Simulation summary

Zr-O bond breaking by OH⁻(aq) in ZrO2 modeled as a Zr(OH)2F-OZr(OH)3 cluster, 1 M etchant, +3 explicit H2O, hydrolytic cleavage
functional: ωB97M-V/SMD//B3LYP-D4
remark: this method missed its lab check; the metal has fewer neighbors than in many solids, so may react far more easily than its film; the metal may hold too few waters; ωB97M-V's barriers on metals are below measured ones; forms with a further bridge, which can be much lower, were left out
gas-phase electronic contribution to the activation free energy at 25 °C: 55.2 kJ/mol
continuum solvation component of the Gibbs free energy barrier at 25 °C: -11.3 kJ/mol
ZPE contribution to ΔG‡ at 25 °C: 3.9 kJ/mol
thermal contribution to the activation enthalpy (excluding zero-point energy) at 25 °C: -3.9 kJ/mol
-TΔS term in the Gibbs free energy barrier at 25 °C: 7.6 kJ/mol

HfO2, recoiling O atom, monoclinic baddeleyite structure, axes a < b < c, β = 99°, bonded to 4 Hf, 192-atom cell at 0 K, kicked about 3° off the line of one of its bonds, away from that neighbour, 43° from pointing at a bonded neighbour, 129° from the c axis, on a line that passes 0.9 Å from the O atom 3.7 Å ahead, one trajectory after a recoil of 35.7 eV
functional: HSE06 on r²SCAN geometries
remark: not checked against measurements
trajectory maximum of E_pot − E_pot(perfect crystal): 25.80 eV

α-Si3N4, Ce at the Si position (Ce_{Si}), at the 6c position, 4 × N at ⟨d⟩ = 1.74 Å
functional: HSE06
remark: less sure for a partly filled d or f shell; the host's gap may be too narrow; not checked against measurements
(0/-) defect level above the top of the valence band: 2.91 eV
(0/-) defect level below the bottom of the conduction band: 3.22 eV
(-/2-) defect level above the top of the valence band: 5.44 eV
(-/2-) defect level below the bottom of the conduction band: 0.69 eV

diamond cubic Si [Fd-3m], Au on Si's site next to In on Si's site, charge +1, spin 1/2, about Cs symmetry, nucleus: Si with 3 Si at 2.34 to 2.35 Å and 1 Au at 2.40 Å, with the most spin
functional: PBEsol on HSE06 geometries
remark: the isotropic part lacks core polarization
A_iso(²⁹Si): -37.8 MHz
axial component b of the ²⁹Si hyperfine tensor (A∥ = a + 2b): -19.5 MHz

slab of Pca2_1 Hf0.5Zr0.5O2(111) in contact on both sides with the (111) surface of short-circuited iridium electrodes, 6 cation planes thick, ordered alloy, fcc Ir strained to fit the film, abrupt single-domain model, polarization counted from cubic fluorite, with 1/2 H added for each outermost cation at its top interface, polarized toward the top interface
functional: PBEsol on r²SCAN+rVV10 geometries
remark: the same calculation in HSE06 missed its lab check
Schottky barrier for electrons ΦBn (P away from the contact): 1.80 eV
n-type Schottky barrier with polarisation pointing towards the interface: 1.71 eV
Φp (P pointing away from the interface): 2.23 eV
depth of the valence-band maximum below the electrode Fermi level (P toward the interface): 2.32 eV

bond scission in Ni(CO)4* to give Ni(CO)3* and CO* on Si-terminated NiSi2(111) with a pre-existing H adlayer of 5.2 atoms per nm², 1.15 nm² of surface per periodic cell
functional: optB88-vdW//rev-vdW-DF2
remark: the same calculation in rev-vdW-DF2 missed its lab check on clean surfaces' barriers; any barrier to entering the layer is left out
apparent activation energy relative to the gas-phase reactant: -0.03 eV

the first transition state in the aqueous cleavage of the Si-N bond of Si(NHSiH3)2(NH2)-NHSiH3 (a cluster model of silicon nitride) by H2F3⁻, 3 further explicit waters, etchant at 1 mol/L, associative path; at this point: Si-F forms
functional: B3LYP-D4/C-PCM
interatomic distance r(Si-N) for the bond to the departing group: 1.741 Å
absolute value of the imaginary frequency: 79 1/cm
forming Si–F bond distance: 2.395 Å
angle between the forming bond and the leaving-group bond: 177 °

Rh [Fm-3m], In randomly substituted for Rh, 12.0 defects per 100 lattice sites, static lattice, directionally averaged
functional: LDA + Kubo-Greenwood on PBEsol geometries
residual resistivity ρ0: 41.8 μΩ·cm
residual resistivity per unit defect concentration: 3.5 μΩ cm per % of sites

hafnium zirconium oxide HfZrO4 [Pc], complex of a vacancy on the O sublattice and W at the Hf position (V_{O}–W_{Hf}), polar orthorhombic phase, Hf and Zr in alternate (001) planes, charge +3, spin 1/2, on the O site with 2 Hf and 2 Zr at a mean 2.19 Å, about C1 symmetry, nucleus: O with 1 W at 2.07 Å, 1 Hf at 2.23 Å and 2 Zr at 2.26 to 2.52 Å, 2.07 Å from the atom with the most spin
functional: PBEsol on HSE06 geometries
¹⁷O isotropic hyperfine coupling constant: -1.75 MHz
electron–nuclear dipolar coupling constant T for ¹⁷O (A∥ = A_iso + 2T): -7.12 MHz
¹⁷O nuclear quadrupole coupling e²Qq/h: 1.15 MHz
spin density integrated over the atom's Voronoi cell: 0.065 electrons

the reaction HCOOH* → HCOO* + H* on Ru(0001) precovered with 1.9 (Cp) per nm², 1.59 nm² cell
functional: optB88-vdW//rev-vdW-DF2
remark: the same calculation in rev-vdW-DF2 missed its lab check on clean surfaces' barriers; any barrier to entering the layer is left out
apparent activation energy relative to the gas-phase reactant: -0.66 eV

amorphous In-Ga-Zn oxide (In:Ga:Zn = 3:2:1), Ga atom (bonded to 4 O; 3.04 Å from the defect) at an O vacancy (charge +2; the missing O was bonded to 1 In, 2 Ga and 1 Zn; nearest metals In at 2.3 Å, Ga at 2.3 Å, Ga at 2.4 Å, Zn at 2.9 Å and Ga at 3.0 Å)
functional: HSE06 on r²SCAN geometries
remark: such values missed their lab check; a learned potential made the glass
nuclear quadrupole coupling constant C_Q of ⁷¹Ga: 9.4 MHz

SnF4(001), reaction Sn(CO)* + 4 F* → Sn vacancy + SnF4(CO)(g) at a top Sn atom (originally bonded to 6 F), 1.65 nm² cell
functional: RPBE//r²SCAN+rVV10
remark: not checked against measurements; a state may be metastable
energy required for desorption of the etch product: 1.25 eV

hexagonal La2O3, complex of interstitial O and Zr at the La position (O_{i}–Zr_{La}), charge-state-specific ground-state geometry
functional: r2SCAN
remark: not checked against measurements
(+/-) defect level above the top of the valence band: 1.13 eV
rate of change with pressure of ET − EV for the (+1/-1) level: 12 meV/GPa
linear pressure coefficient of E_CBM − ε(+1/-1): -10 meV/GPa

amorphous In-Zn oxide (In:Zn = 1:5), Zn atom (neighbours O at 1.95, 1.98 and 1.99 Å; H at 1.61 Å; nearest metal Zn at 2.82 Å; 1.61 Å from the defect) at interstitial H (charge -1; as H on metal; nearest metals Zn at 1.6 Å, Zn at 1.7 Å, Zn at 2.4 Å, Zn at 2.5 Å and In at 3.1 Å)
functional: HSE06 ΔSCF on r²SCAN geometries
remark: not checked against measurements; a learned potential made the glass; usually not the lowest form at this charge; without the cell's charged background, about 0.2 eV higher per unit of positive charge
Zn 2p core-level binding energy shift relative to the Zn average in the defect-free film: -0.08 eV

reaction SiBr* + H* → HBr* + Si* on Mo/Si-terminated tetragonal MoSi2(110)
functional: r²SCAN+rVV10//rev-vdW-DF2
remark: not checked against measurements
ΔrE for separately adsorbed species: 0.77 eV

Si–Si bond scission by OH⁻ in water for the silicon model cluster Si(SiH3)(OH)2–SiH3, 1 additional explicit water molecule(s), etchant 1 mol/L, associative pathway
functional: DLPNO-CCSD(T)/CBS//B3LYP-D4 plus ωB97M-V/SMD solvation
remark: this method missed its lab check; with so few waters the separated reactants lie too high, so the etchant seems too reactive
Gibbs free energy of the product complex relative to the separated reactants at 25 °C: -139.8 kJ/mol

HCOO* on Ir(111) with C5H5 preadsorbed at 1.9 nm⁻², 1.61 nm² of surface per periodic cell
functional: r²SCAN+rVV10//rev-vdW-DF2
remark: the same calculation in rev-vdW-DF2 missed its lab check on clean surfaces; the layer has a lower arrangement that the search missed; the clean surface's cell may differ in width
ΔΔE_ads vs. clean surface (positive = weaker binding): 0.02 eV

lone Rh adatom at a square-microfaceted A step on Re(0001)
functional: transition-state theory on r²SCAN+rVV10
remark: this method missed its lab check on barriers
per-path rate constant for hopping along the foot of the step at 25 °C: 1.8e-07 s⁻¹
per-path rate constant for hopping along the foot of the step at 100 °C: 0.0014 s⁻¹
per-path rate constant for hopping along the foot of the step at 250 °C: 40 s⁻¹
per-path rate constant for hopping along the foot of the step at 400 °C: 12000 s⁻¹

gaseous VH(vinyl)3⁺, triplet, rearranged, cation of: hydridotrivinylvanadium
functional: ωB97X-D3(BJ)
zero-point vibrational energy: 3.811 eV

bilayer of GaSe-type GaInSe2 (Se-Ga-In-Se from the bottom) on GaSe-type GaInSe2 (Se-In-Ga-Se from the bottom) in AbbA BaaB stacking, site letters run upward through the stack, cations lowercase and anions uppercase
functional: LDA
remark: not checked against measurements
VB edge position relative to E_vac on the upper side: -5.883 eV
energy of the conduction band bottom with the top-side vacuum level set to zero: -4.740 eV

fluorinated α-Al2O3(0001), with 10.2 F per nm², ligand transfer F* + AlCl(CH3)2 → CH3* + AlFCl(CH3), which hands CH3 to a top Al atom (originally bonded to 2 O and 2 F; already with 2 CH3 in place of as many F), 1.37 nm² cell
functional: ωB97M-V//r²SCAN+rVV10
remark: r2SCAN+rVV10 missed its lab check on barriers; a lower path may exist; other bonds change too; the barrier may be largely the molecule's release from another site; the product has a lower form; the starting surface has a lower form
max_(i<j) (Ej − Ei) along the reaction path, including desorption: 4.80 eV

heterostructure of SiO2 on 4H-SiC with (1-100) substrate orientation, C atom (bonded to 1 C at 1.55 Å and 3 Si at 1.93 to 1.96 Å; bonded to the added C; 1.1 Å into the 4H-SiC from the interface) at interstitial C (charge 0; 0.9 Å into the 4H-SiC from the interface) in a stack
functional: HSE06 ΔSCF
remark: atoms' shifts narrowly missed their lab check; one small model of the interface; includes a wider rearrangement of the stack; atoms move off their sites
C 1s binding energy shift with respect to the same atom without the defect: 0.91 eV

wurtzite GaN, complex of the F interstitial and As at the N position (F_{i}–As_{N}), charge 0, spin 1/2, about Cs symmetry, nucleus: Ga with 3 N at 1.93 to 1.95 Å, 1 F at 2.15 Å and 1 As at 2.40 Å, 2.4 Å from the atom with the most spin
functional: PBEsol on HSE06 geometries
remark: this charge is never the stable one; the isotropic part lacks core polarization
isotropic hf interaction constant a of ⁶⁹Ga: 39.2 MHz
dipolar hyperfine coupling T(⁶⁹Ga) (A∥ = A_iso + 2T): 19.2 MHz

α-cristobalite SiO2(101) with 4.9 single silanols per nm², reaction O-SiH2(NHtBu)* + OH → O-SiH(NHtBu)* + H2O (hydrogen abstraction by a radical; following O-H* + SiH2(NHtBu)2 → O-SiH2(NHtBu)* + tBuNH2; the grafted Si is bonded to one O of the surface), 1.63 nm² cell
functional: HSE06-D3(BJ)//r²SCAN+rVV10 with a ωB97M-V cluster correction
remark: not checked against measurements; no saddle was found
effective activation barrier E_eff (maximum height of any state above any preceding state, desorption included): 0.10 eV